Relaxed structures from a DFT study of SiH4 adsorbed on Si-terminated tetragonal WSi2(112) precovered with 14.5 O per nm²

They can include metastable forms and reference structures, such as a clean host or a free molecule. Learned potentials proposed many of the starting structures, and made any amorphous part.

A slab (H4O18Si61W24), relaxed in rev-vdW-DF2 with the first 48 atoms held:
107
Lattice="12.8777 0 0 -3.2607 9.6582 0 0 0 27.5" pbc="T T F"
Si 3.079 3.092 6
Si 9.518 3.092 6
Si -0.154 6.311 6
Si 6.285 6.311 6
Si 3.051 9.531 6
Si 9.49 9.531 6
Si 5.51 2.3 6.67
Si 11.949 2.3 6.67
Si 2.276 5.519 6.67
Si 8.715 5.519 6.67
Si -0.957 8.739 6.67
Si 5.482 8.739 6.67
W 1.479 1.485 7.322
W 7.918 1.485 7.322
W 4.685 4.705 7.322
W 11.124 4.705 7.322
W 1.451 7.924 7.322
W 7.89 7.924 7.322
Si 3.887 0.671 7.973
Si 10.326 0.671 7.973
Si 0.654 3.89 7.973
Si 7.093 3.89 7.973
Si 3.86 7.109 7.973
Si 10.299 7.109 7.973
Si 3.085 3.098 8.643
Si 9.524 3.098 8.643
Si -0.148 6.317 8.643
Si 6.29 6.317 8.643
Si 3.057 9.537 8.643
Si 9.496 9.537 8.643
W 5.493 2.283 9.294
W 11.932 2.283 9.294
W 2.26 5.503 9.294
W 8.699 5.503 9.294
W -0.973 8.722 9.294
W 5.465 8.722 9.294
Si 1.462 1.468 9.946
Si 7.901 1.468 9.946
Si 4.668 4.688 9.946
Si 11.107 4.688 9.946
Si 1.435 7.907 9.946
Si 7.874 7.907 9.946
Si 3.893 0.676 10.616
Si 10.332 0.676 10.616
Si 0.66 3.896 10.616
Si 7.099 3.896 10.616
Si 3.866 7.115 10.616
Si 10.304 7.115 10.616
W 3.072 3.092 11.23
W 9.527 3.089 11.203
W -0.147 6.312 11.204
W 6.279 6.31 11.231
W 3.06 9.529 11.203
W 9.482 9.532 11.23
Si 11.868 2.205 12.047
Si 5.479 2.322 12.047
Si 2.196 5.424 12.045
Si 5.402 8.643 12.044
Si 8.686 5.542 12.052
Si -0.998 8.764 12.064
Si 1.579 1.501 12.519
Si 8.037 1.525 12.55
Si 4.786 4.716 12.515
Si 11.236 4.758 12.548
Si 7.996 7.934 12.522
Si 1.566 7.971 12.549
W 10.268 0.618 13.217
W 3.984 0.656 13.181
W 0.588 3.848 13.218
W 7.191 3.868 13.179
W 3.796 7.062 13.216
W 10.387 7.092 13.198
O 5.928 0.595 14.512
O 9.136 3.797 14.499
O -0.55 7.039 14.525
O 0.011 2.872 14.874
O 3.23 6.063 14.874
O 6.458 9.262 14.874
Si 6.517 2.172 14.964
Si 3.78 2.339 15.006
Si 9.715 5.372 14.959
Si 6.978 5.535 15.003
Si 5.29 8.132 15.049
Si 0.054 8.619 14.969
Si 11.753 1.71 15.052
Si 9.326 2.206 15.073
Si 2.071 4.929 15.062
Si -0.351 5.443 15.078
Si 2.869 8.659 15.072
Si -2.709 8.702 15.167
O 2.779 3.508 15.536
O 6 6.717 15.547
O 12.492 0.329 15.551
O 7.892 1.904 15.862
O 5.166 2.587 15.876
O 11.092 5.125 15.865
O 8.359 5.744 15.896
O 1.437 8.345 15.855
O -1.26 9.032 15.913
O 4.145 8.64 16.146
O 10.597 2.196 16.151
O 0.921 5.425 16.157
H 9.598 7.799 16.697
H 7.428 8.274 17.643
Si 8.842 8.028 18.014
H 9.482 9.207 18.651
H 9.042 6.775 18.783

A slab (H4O18Si61W24), relaxed in rev-vdW-DF2 with the first 48 atoms held:
107
Lattice="12.8777 0 0 -3.2607 9.6582 0 0 0 27.5" pbc="T T F"
Si 3.079 3.092 6
Si 9.518 3.092 6
Si -0.154 6.311 6
Si 6.285 6.311 6
Si 3.051 9.531 6
Si 9.49 9.531 6
Si 5.51 2.3 6.67
Si 11.949 2.3 6.67
Si 2.276 5.519 6.67
Si 8.715 5.519 6.67
Si -0.957 8.739 6.67
Si 5.482 8.739 6.67
W 1.479 1.485 7.322
W 7.918 1.485 7.322
W 4.685 4.705 7.322
W 11.124 4.705 7.322
W 1.451 7.924 7.322
W 7.89 7.924 7.322
Si 3.887 0.671 7.973
Si 10.326 0.671 7.973
Si 0.654 3.89 7.973
Si 7.093 3.89 7.973
Si 3.86 7.109 7.973
Si 10.299 7.109 7.973
Si 3.085 3.098 8.643
Si 9.524 3.098 8.643
Si -0.148 6.317 8.643
Si 6.29 6.317 8.643
Si 3.057 9.537 8.643
Si 9.496 9.537 8.643
W 5.493 2.283 9.294
W 11.932 2.283 9.294
W 2.26 5.503 9.294
W 8.699 5.503 9.294
W -0.973 8.722 9.294
W 5.465 8.722 9.294
Si 1.462 1.468 9.946
Si 7.901 1.468 9.946
Si 4.668 4.688 9.946
Si 11.107 4.688 9.946
Si 1.435 7.907 9.946
Si 7.874 7.907 9.946
Si 3.893 0.676 10.616
Si 10.332 0.676 10.616
Si 0.66 3.896 10.616
Si 7.099 3.896 10.616
Si 3.866 7.115 10.616
Si 10.304 7.115 10.616
W 3.073 3.091 11.231
W 9.525 3.092 11.204
W -0.146 6.309 11.203
W 6.276 6.312 11.229
W 3.061 9.527 11.203
W 9.484 9.531 11.23
Si 11.868 2.205 12.044
Si 2.196 5.424 12.044
Si 5.402 8.644 12.047
Si -0.988 8.761 12.047
Si 5.48 2.322 12.052
Si 8.674 5.545 12.064
Si 1.581 1.496 12.515
Si 8.03 1.539 12.549
Si 4.791 4.714 12.522
Si 11.238 4.752 12.549
Si 7.991 7.94 12.519
Si 1.571 7.963 12.55
W 3.985 0.648 13.179
W 10.261 0.629 13.218
W 0.591 3.842 13.216
W 7.181 3.873 13.198
W 3.802 7.057 13.217
W 10.395 7.095 13.181
O 5.93 0.577 14.499
O 9.123 3.82 14.524
O -0.538 7.034 14.512
O 0.025 2.844 14.874
O 3.251 6.043 14.874
O 6.423 9.313 14.875
Si 6.51 2.152 14.958
Si 3.773 2.316 15.003
Si 2.084 4.912 15.049
Si 9.726 5.4 14.969
Si 0.051 8.611 14.964
Si -2.686 8.779 15.006
Si 11.744 1.71 15.062
Si 9.322 2.224 15.078
Si -0.337 5.439 15.073
Si 5.287 8.151 15.051
Si 2.86 8.645 15.073
Si 6.963 5.482 15.166
O 12.452 0.289 15.536
O 2.795 3.498 15.548
O 6.026 6.77 15.548
O 7.887 1.906 15.865
O 5.154 2.525 15.896
O 11.109 5.126 15.856
O 8.411 5.812 15.913
O 1.426 8.342 15.863
O -1.3 9.026 15.876
O 0.939 5.42 16.146
O 10.593 2.205 16.157
O 4.131 8.636 16.151
H 6.384 4.58 16.69
H 4.224 5.094 17.637
Si 5.635 4.83 18.007
H 6.293 6.002 18.636
H 5.818 3.578 18.784

A slab (H4O18Si61W24), relaxed in rev-vdW-DF2 with the first 48 atoms held:
107
Lattice="12.8777 0 0 -3.2607 9.6582 0 0 0 27.5" pbc="T T F"
Si 3.079 3.092 6
Si 9.518 3.092 6
Si -0.154 6.311 6
Si 6.285 6.311 6
Si 3.051 9.531 6
Si 9.49 9.531 6
Si 5.51 2.3 6.67
Si 11.949 2.3 6.67
Si 2.276 5.519 6.67
Si 8.715 5.519 6.67
Si -0.957 8.739 6.67
Si 5.482 8.739 6.67
W 1.479 1.485 7.322
W 7.918 1.485 7.322
W 4.685 4.705 7.322
W 11.124 4.705 7.322
W 1.451 7.924 7.322
W 7.89 7.924 7.322
Si 3.887 0.671 7.973
Si 10.326 0.671 7.973
Si 0.654 3.89 7.973
Si 7.093 3.89 7.973
Si 3.86 7.109 7.973
Si 10.299 7.109 7.973
Si 3.085 3.098 8.643
Si 9.524 3.098 8.643
Si -0.148 6.317 8.643
Si 6.29 6.317 8.643
Si 3.057 9.537 8.643
Si 9.496 9.537 8.643
W 5.493 2.283 9.294
W 11.932 2.283 9.294
W 2.26 5.503 9.294
W 8.699 5.503 9.294
W -0.973 8.722 9.294
W 5.465 8.722 9.294
Si 1.462 1.468 9.946
Si 7.901 1.468 9.946
Si 4.668 4.688 9.946
Si 11.107 4.688 9.946
Si 1.435 7.907 9.946
Si 7.874 7.907 9.946
Si 3.893 0.676 10.616
Si 10.332 0.676 10.616
Si 0.66 3.896 10.616
Si 7.099 3.896 10.616
Si 3.866 7.115 10.616
Si 10.304 7.115 10.616
W 3.071 3.093 11.229
W 9.526 3.09 11.203
W -0.145 6.308 11.203
W 6.278 6.312 11.23
W 3.058 9.531 11.204
W 9.484 9.529 11.231
Si 11.868 2.204 12.044
Si 2.196 5.425 12.047
Si 8.684 5.542 12.047
Si 5.402 8.644 12.044
Si 5.468 2.326 12.064
Si -0.986 8.761 12.052
Si 1.585 1.495 12.522
Si 8.032 1.532 12.549
Si 4.785 4.721 12.519
Si 11.243 4.744 12.55
Si 7.992 7.935 12.515
Si 1.564 7.978 12.549
W 10.263 0.623 13.216
W 3.976 0.654 13.198
W 0.596 3.838 13.217
W 7.189 3.876 13.181
W 3.795 7.069 13.218
W 10.396 7.087 13.179
O 5.917 0.601 14.524
O 9.134 3.815 14.512
O -0.536 7.016 14.499
O 0.045 2.825 14.874
O 3.217 6.095 14.876
O 6.436 9.283 14.874
Si 11.755 1.693 15.049
Si 6.52 2.18 14.969
Si 9.723 5.391 14.964
Si 6.986 5.559 15.006
Si 0.043 8.591 14.959
Si -2.694 8.755 15.003
Si 9.335 2.22 15.073
Si 2.081 4.934 15.05
Si -0.346 5.425 15.073
Si 5.277 8.149 15.062
Si 2.855 8.663 15.078
Si 3.757 2.263 15.165
O 12.467 0.279 15.548
O 2.821 3.552 15.544
O 5.985 6.728 15.536
O 7.903 1.906 15.856
O 5.205 2.592 15.913
O 11.098 5.123 15.863
O 8.372 5.806 15.876
O 1.42 8.345 15.865
O -1.312 8.964 15.896
O 10.611 2.201 16.146
O 0.925 5.416 16.151
O 4.126 8.645 16.157
H 3.172 1.365 16.69
H 1.011 1.894 17.625
Si 2.42 1.631 18.002
H 3.079 2.809 18.621
H 2.598 0.387 18.793

A slab (H4O18Si61W24), relaxed in rev-vdW-DF2 with the first 48 atoms held:
107
Lattice="12.8777 0 0 -3.2607 9.6582 0 0 0 27.5" pbc="T T F"
Si 3.079 3.092 6
Si 9.518 3.092 6
Si -0.154 6.311 6
Si 6.285 6.311 6
Si 3.051 9.531 6
Si 9.49 9.531 6
Si 5.51 2.3 6.67
Si 11.949 2.3 6.67
Si 2.276 5.519 6.67
Si 8.715 5.519 6.67
Si -0.957 8.739 6.67
Si 5.482 8.739 6.67
W 1.479 1.485 7.322
W 7.918 1.485 7.322
W 4.685 4.705 7.322
W 11.124 4.705 7.322
W 1.451 7.924 7.322
W 7.89 7.924 7.322
Si 3.887 0.671 7.973
Si 10.326 0.671 7.973
Si 0.654 3.89 7.973
Si 7.093 3.89 7.973
Si 3.86 7.109 7.973
Si 10.299 7.109 7.973
Si 3.085 3.098 8.643
Si 9.524 3.098 8.643
Si -0.148 6.317 8.643
Si 6.29 6.317 8.643
Si 3.057 9.537 8.643
Si 9.496 9.537 8.643
W 5.493 2.283 9.294
W 11.932 2.283 9.294
W 2.26 5.503 9.294
W 8.699 5.503 9.294
W -0.973 8.722 9.294
W 5.465 8.722 9.294
Si 1.462 1.468 9.946
Si 7.901 1.468 9.946
Si 4.668 4.688 9.946
Si 11.107 4.688 9.946
Si 1.435 7.907 9.946
Si 7.874 7.907 9.946
Si 3.893 0.676 10.616
Si 10.332 0.676 10.616
Si 0.66 3.896 10.616
Si 7.099 3.896 10.616
Si 3.866 7.115 10.616
Si 10.304 7.115 10.616
W 3.072 3.092 11.23
W 9.527 3.089 11.203
W -0.147 6.312 11.204
W 6.279 6.31 11.231
W 3.06 9.529 11.203
W 9.482 9.532 11.229
Si 11.868 2.205 12.047
Si 5.479 2.322 12.047
Si 2.196 5.424 12.044
Si 5.402 8.643 12.044
Si 8.686 5.542 12.052
Si -0.998 8.764 12.064
Si 1.58 1.501 12.519
Si 8.037 1.524 12.55
Si 4.786 4.716 12.515
Si 11.236 4.758 12.549
Si 7.996 7.934 12.522
Si 1.566 7.971 12.549
W 10.269 0.618 13.217
W 3.984 0.656 13.181
W 0.589 3.849 13.218
W 7.191 3.868 13.179
W 3.797 7.062 13.217
W 10.387 7.093 13.198
O 5.929 0.595 14.512
O 9.136 3.797 14.499
O -0.55 7.04 14.524
O 0.012 2.873 14.875
O 3.231 6.063 14.874
O 6.458 9.263 14.874
Si 6.517 2.172 14.964
Si 3.78 2.34 15.005
Si 9.715 5.372 14.958
Si 6.979 5.536 15.003
Si 5.29 8.132 15.049
Si 0.054 8.619 14.968
Si 11.754 1.712 15.051
Si 9.327 2.206 15.073
Si 2.072 4.929 15.062
Si -0.35 5.443 15.078
Si 2.869 8.659 15.072
Si -2.709 8.702 15.166
O 12.492 0.33 15.549
O 2.78 3.508 15.536
O 6.001 6.717 15.547
O 7.893 1.904 15.862
O 5.166 2.587 15.876
O 11.093 5.125 15.865
O 8.36 5.744 15.896
O 1.437 8.345 15.855
O -1.26 9.033 15.912
O 4.145 8.64 16.146
O 10.597 2.197 16.151
O 0.921 5.425 16.156
H 9.594 7.794 16.688
H 7.442 8.321 17.64
Si 8.856 8.068 18.006
H 9.516 9.252 18.611
H 9.048 6.829 18.801
